DFT results

## α-quartz GeO2 in P3121, Zr migration by the interstitial mechanism, path: the lowest for long-range travel along one line, charge +4
r²SCAN results
remark: a rival form or path lies close; not checked against measurements
migration barrier at a hydrostatic volume change of -1.5%: 0.930 eV
migration barrier at a hydrostatic volume change of +1.5%: 0.899 eV
migration barrier at -2% biaxial strain in the (001) plane: 1.012 eV
migration barrier at +2% biaxial strain in the (001) plane: 0.798 eV
migration barrier at -1% strain under uniaxial stress along [100] in the most favourable orientation: 0.910 eV
migration barrier at +1% strain under uniaxial stress along [100] in the most favourable orientation: 0.888 eV

## 4H-SiC (space group P6₃mc) in which Ti replaces 2.78% of the C atoms (1.3×10²¹ cm⁻³), r2SCAN cell dimensions of the dopant-free crystal, periodic neutral dopants, k site 4-fold coordinated by Si, local point group m, spin-orbit effects excluded
LAK on r2SCAN geometries results
remark: not checked against measurements
mean energy of the Ti d level in the conduction band (above the valence band edge): 3.45 eV
bottom of the Ti d level in the conduction band (above the valence band edge): 3.04 eV
top of the Ti d level in the conduction band (above the valence band edge): 5.51 eV
filling of the Ti d level in the conduction band: 0.0 %
share on Ti of the Ti d level in the conduction band: 48 %